Crystal & Symmetry & Functional & Highest nuclear quadrupole resonance frequency of ⁵¹V [MHz] \\
\hline
Ta3VRu2 & Cmmm & r2SCAN+rVV10 & 1.18 \\